crystal & space group & method & conduction-band effective mass [m0] \\
\hline
SmCrTeO₆ & P3̄1c & r2SCAN+U & 0.95 \\
Al2O3 & Pm & r²SCAN & 0.45 \\